Calculated properties

With PBEsol, we obtain for a neutral Ga vacancy (site 2 of 2) in Ba5Ga2Sb in Fmmm (32-atom cell, from the pure elements) a ΔE_f of 1.19 eV.

Calculations on a neutral Te vacancy (site 3 of 9) in InSb5Te9 in P3m1 (45-atom cell, from the pure elements) with HSE06 (remark: doubtful: it includes the strain energy of another functional's geometry) yield a ΔE_f of 1.54 eV.

Calculations on neutral W on the Ti site in TiW₂Mo₄Al in No. 166 (vs. pure elements, 32 atoms/cell) with r2SCAN+rVV10+SOC yield a ΔE_f of 0.20 eV.

Calculations on a neutral Mo monovacancy (site 2 of 2) in Mo₂V₂S₇Se in No. 156 (vs. pure elements, 36 atoms/cell) with HSE06+D3(BJ) (remark: doubtful: it includes the strain energy of another functional's geometry) yield a ΔE_f of 7.28 eV.

With r2SCAN, we obtain for neutral Pd on the La site in La₂Pd₃InSi₄ in No. 115 (vs. pure elements, 30 atoms/cell) a ΔE_f of 3.97 eV.

Calculations on neutral Au on the Pt site in Ca₂PtAu in No. 225 (vs. pure elements, 32 atoms/cell) with PBEsol yield a ΔE_f of 0.21 eV.

With vdW-DF-cx, we obtain for a neutral Sn-on-Hf antisite (site 1 of 4) in Hf4SnSe9Te in Cm (30-atom cell, from the pure elements) (remark: doubtful: it includes the strain energy of another functional's geometry) a ΔE_f of 3.28 eV.

Calculations on a neutral Ca monovacancy in CaFeB in No. 129 (vs. pure elements, 24 atoms/cell) with HSE06 (remark: doubtful: it includes the strain energy of another functional's geometry) yield a ΔE_f of 1.82 eV.

Calculations on a neutral Se vacancy (site 2 of 3) in Ta2Mo2S5Se3 in P3m1 (48-atom cell, from the pure elements) with PET-OMat-S (machine-learned potential) (remark: doubtful: it includes the strain energy of another functional's geometry) yield a ΔE_f of 2.87 eV.

Calculations on a neutral Y monovacancy (14-fold site) in Y₃AlN in No. 63 (vs. pure elements, 30 atoms/cell) with LDA (remark: doubtful: it includes the strain energy of another functional's geometry) yield a ΔE_f of 3.32 eV.

With PBEsol, we obtain for a neutral O monovacancy (site 1 of 2) in SrCo₄O₈ in No. 166 (vs. pure elements, 26 atoms/cell) a ΔE_f of 2.64 eV.

With PBEsol, we obtain for a neutral Co monovacancy (site 1 of 3) in Co₇Pd in No. 187 (supercell size: 24 atoms, chemical potential limit: Co-rich) a ΔE_f of 2.19 eV.

Calculations on neutral Sb on the As site (site 2 of 3) in In₆P₂As₃Sb in No. 1 (vs. pure elements, 24 atoms/cell) with r2SCAN+SOC (remark: doubtful: it includes the strain energy of another functional's geometry) yield a ΔE_f of 0.51 eV.

Calculations on a neutral Pd monovacancy (site 5 of 5) in CrPd₁₄Te in No. 123 (vs. pure elements, 32 atoms/cell) with HSE06 (remark: doubtful: it includes the strain energy of another functional's geometry) yield a ΔE_f of 0.87 eV.

With PBEsol, we obtain for a neutral O interstitial in Ta8W in I4/mmm (27-atom cell, W-rich) a ΔE_f of -2.90 eV.

Calculations on a neutral Ca vacancy in CaCuZnAl in R3m (32-atom cell, from the pure elements) with SevenNet-0 (machine-learned potential) yield a ΔE_f of 2.18 eV.